crystal; system; functional; remark; result
reaction in which aqueous F⁻ cleaves the Ge-H bond of GeF3-H; 3 further explicit waters, etchant at 1 mol/L, associative path; PBE0-D3(BJ)/SMD//B3LYP-D4; "this method missed its lab check; the change with temperature is unreliable; ωB97M-V's barriers for Ge and SiGe are far above those from measured etch rates"; log10 of the Eyring rate per bond in s⁻¹ (80 °C, 1 mol/L of etchant) -0.9
the aqueous cleavage of the In-O bond of In(OH)2(H2O)-OSi(OH)3 (a cluster model of a silicate of In) by HF2⁻; 3 further explicit waters, etchant at 1 mol/L, a path on which the metal first binds the new group; PBE0-D3(BJ)/SMD//B3LYP-D4; "this method missed its lab check; the change with temperature is unreliable; the metal has fewer neighbors than in many solids, so may react far more easily than its film; the metal may hold too few waters; ωB97M-V's barriers on metals are below measured ones; forms with a further bridge, which can be much lower, were left out"; log10 of the Eyring rate per bond in s⁻¹ (80 °C, 1 mol/L of etchant) 7.5
reaction of H3PO4 with AlF2(H2O)–NHAl(OH)2(H2O) (model compound for AlN) that cleaves the Al–N linkage in aqueous solution; 3 further explicit waters, etchant at 1 mol/L, a path on which the metal first binds the new group; ωB97M-V/C-PCM//B3LYP-D4; "this method missed its lab check; the change with temperature is unreliable; rough, as its top isn't a saddle; the metal has fewer neighbors than in many solids, so may react far more easily than its film; the metal may hold too few waters; ωB97M-V's barriers on metals are below measured ones; forms with a further bridge, which can be much lower, were left out"; "log10 of the Eyring rate per bond in s⁻¹ (80 °C, 1 mol/L of etchant) 6.0; log10 of the Eyring rate per bond in s⁻¹ (160 °C, 1 mol/L of etchant) 7.6"
Si-Si bond-cleavage reaction of Si(OH)3-SiH2BH3⁻ with HF2⁻ in aqueous medium (B-doped Si cluster model); 3 further explicit waters, etchant at 1 mol/L, associative path; PBE0-D3(BJ)/SMD//B3LYP-D4; "this method missed its lab check; the change with temperature is unreliable; continuum solvation is poor at so high a charge"; log10 of the Eyring rate per bond in s⁻¹ (80 °C, 1 mol/L of etchant) -7.1
In(OH)2(H2O)–AsH2 + H3O⁺(aq) (In–As acid hydrolysis, InAs cluster model); 4 further explicit waters, etchant at 1 mol/L, hydrolysis; r2SCAN-D4/SMD//B3LYP-D4; "this method missed its lab check; the change with temperature is unreliable; the metal has fewer neighbors than in many solids, so may react far more easily than its film; the metal may hold too few waters; ωB97M-V's barriers on metals are below measured ones"; "log10 of the Eyring rate per bond in s⁻¹ (80 °C, 1 mol/L of etchant) 0.6; log10 of the Eyring rate per bond in s⁻¹ (160 °C, 1 mol/L of etchant) 2.9"
Sn-O bond breaking by F⁻(aq) in SnO2 modeled as a Sn(OH)F2-OSn(OH)3 cluster; 3 further explicit waters, etchant at 1 mol/L, a path on which the metal first binds the new group; PBE0-D3(BJ)/SMD//B3LYP-D4; "this method missed its lab check; the change with temperature is unreliable; the metal has fewer neighbors than in many solids, so may react far more easily than its film; the metal may hold too few waters; ωB97M-V's barriers on metals are below measured ones; forms with a further bridge, which can be much lower, were left out"; log10 of the Eyring rate per bond in s⁻¹ (80 °C, 1 mol/L of etchant) 3.2
wet-etch reaction in which aqueous OH⁻ breaks the Si-Si bond of silicon modeled as a Si(OH)3-SiH2SiH3 cluster; 3 further explicit waters, etchant at 1 mol/L, associative path; r2SCAN-D4/SMD//B3LYP-D4; "this method missed its lab check; the change with temperature is unreliable"; log10 of the Eyring rate per bond in s⁻¹ (80 °C, 1 mol/L of etchant) 5.2
the aqueous cleavage of the Mo-O bond of MoO2(OH)-OMoO2OH (a cluster model of MoO3) by HF; no further explicit waters, etchant at 1 mol/L, a path on which the metal first binds the new group; LC-ωPBE-D3(BJ)/SMD//B3LYP-D4; "this method missed its lab check; the change with temperature is unreliable; the metal has fewer neighbors than in many solids, so may react far more easily than its film; the metal may hold too few waters; ωB97M-V's barriers on metals are below measured ones; forms with a further bridge, which can be much lower, were left out"; log10 of the Eyring rate per bond in s⁻¹ (80 °C, 1 mol/L of etchant) 5.6